## monoclinic CdHg$_5$Se$_6$ (cadmium mercury selenide) in Pm
PBE results
mass per unit volume: 7.203 g cm⁻³
mean NN distance: 2.701 Å
lattice parameter along the a axis: 7.646 Å
unit-cell parameter b: 4.427 Å
c-axis lattice parameter: 10.82 Å
angle β between the conventional lattice vectors a and c: 90.15 deg

## orthorhombic C$_3$Ge$_2$Si$_5$ in Imm2, under 1.5 GPa pressure
GFN1-xTB (tight binding) results
remark: doubtful: it relaxed to a cell whose proportions differ from the given one's by over 8%
electronic density of states near the Fermi level (within about 0.2 eV): 0.249 states/eV per atom

## rhombohedral C$_3$Ge$_2$Si$_3$Sn$_2$ in R3m
SevenNet-0 (machine-learned potential) results
V/N: 16 Å³ per atom

## SnPtS$_4$ (tin platinum sulfide), nanosheet, under an in-plane biaxial strain of +1%
PBE results
ionization potential (IP): 6.2 eV

## Sr2CaCr2O6 in I4/mmm
PBE+U results
lattice parameter along the a axis: 3.910 Å
c-axis lattice parameter: 19.59 Å

## SrSe2 in I4/mmm
PET-MAD-S 1.6 (machine-learned potential) results
V/N: 30 Å³ per atom

## trigonal GeS$_2$SeSn$_2$Te$_3$ in P3m1
LDA results
Fermi-level density of states: 0.523 states/eV per atom

## CoIr2 in P-3m1, +1% biaxial strain in the (0001) plane
PBEsol results
electronic density of states near the Fermi level (within about 0.2 eV): 1.081 states/eV per atom
mean Fermi velocity ⟨v$_F$⟩: 4.531 10⁵ m/s
spin polarization P close to the Fermi level: -18.63 %
largest atomic spin magnetic moment: 1.586 μB
energy relative to the unstrained structure: 5.749 meV/atom
mean in-plane stress σ$_∥$ (positive = tensile): 7.244 GPa

## monoclinic ordered Ga$_{1.5}$In$_{0.5}$O$_3$ in Cm
PBEsol+D3 results
theoretical electronic band gap: 1.6 eV
measured: Ga1.5In0.5O3 (alloy): band gap 4.55 eV (PLD film)

## WMo2ReS8 in P-6m2
PBE+D3(BJ) results
electronic density of states near the Fermi level (within about 0.4 eV): 0.252 states/eV per atom

## trigonal MgCdZn$_2$O$_4$ (magnesium cadmium zinc oxide) in P3m1, P3m1-ordered, unlike-pair fraction 20%
HSE06@PBE results
theoretical electronic band gap: 2.0 eV

## trigonal Se in P3$_1$21, biaxially strained by -2.25% in the (0001) plane
PET-OMAD-S+D3(BJ) (machine-learned potential) results
energy relative to the unstrained structure: 3.716 meV/atom
mean in-plane stress σ$_∥$ (positive = tensile): -1.294 GPa

## orthorhombic As$_3$B$_2$Sb in Cmc2$_1$, under 16 GPa pressure
LAK results
electronic density of states near the Fermi level (within about 0.4 eV): 0.157 states/eV per atom

## BaAl2ZrO6 in R32, at 6 GPa
PBEsol results
volume change: -3.161 %

## rhombohedral PbCdTe$_2$ (lead cadmium telluride) in R-3m, biaxially strained by +1% in the (11-20) plane
PBEsol results
V/N: 30 Å³ per atom

## orthorhombic N$_2$SnZn in Pna2$_1$
rev-vdW-DF2 results
remark: doubtful: the gap is so narrow that the bands may be inverted
orientationally averaged effective hole mass (harmonic average): 0.107 m0